First-principles data

Formula & Symmetry & Case & Method & Remark & Result \\
\hline
AgAlSiSe4 & I-4 & F on Se's site & r2SCAN+rVV10 with HSE06 band edges & - & zero-phonon energy for electron capture at a centre of charge 0 1.64 eV; relaxation energy E_rel (electron capture, initial charge 0) 1.17 eV; mean phonon energy Eph for capture of an electron by the 0 charge state 25 meV; classical energy barrier to non-radiative electron capture by the defect in charge state 0 0.05 eV \\
ordered MgTe0.5Se0.5(30-1) surface & Cm, #8 & Mg termination above Mg2Te2Se2 & r2SCAN+rVV10 & - & mean specific surface energy 0.54 J/m²; directionally averaged mean tensile surface stress f 0.2 N/m \\
defect chalcopyrite ZnGa2Se4 & - & H interstitial defect (H_i), growth conditions giving the lowest defect formation energy & r2SCAN with HSE06 band edges & - & E_form (EF at midgap) 1.49 eV \\
Sr4Mn3O10(001) surface & Cmce, #64 & half a layer of O termination above SrMnO2 & r2SCAN+U & - & position of filled surface states above the valence band edge 0.69 eV; depth of empty surface states below the conduction band minimum 0.28 eV; azimuthally averaged tensile surface stress 0.4 N/m \\
GeO2 & - & K interstitial migration, α-quartz, +1 charge state & HSE06 hybrid DFT & this method missed its lab check & diffusion barrier along [0 0 1] 0.24 eV \\
UCr2Al20(111) surface & Fd-3m, #227 & U termination above 3 Al & r2SCAN meta-GGA & - & E_vac − EF 3.83 eV \\
ordered InAs0.5P0.5 & P-4m2, #115 & C on the P site (C_P) & r2SCAN+rVV10 with HSE06 band edges & - & (0/-) charge transition level above the VBM 0.02 eV; (0/-) charge transition level below the CBM 0.86 eV \\
YV0.75Cr0.25O3 & Pnma & random alloy & r2SCAN+U & - & volume per atom 11.2 Å³ per atom \\